## P diffusion along the coincidence interface of Mo(001) with TiN(001), surface cell ratio 8:9, misorientation 45°, ε1 = -0.7% and ε2 = -0.7% in TiN
r²SCAN results
remark: this method missed its lab check; an idealized interface
P_Mo–V_Mo pair migration barrier along [010]: 2.50 eV
P_Mo–V_Mo pair migration barrier along [1̄00]: 2.50 eV
E_m(P_i) along [010], interstitial or interstitialcy: 2.00 eV
E_m(P_i) along [1̄00], interstitial or interstitialcy: 2.00 eV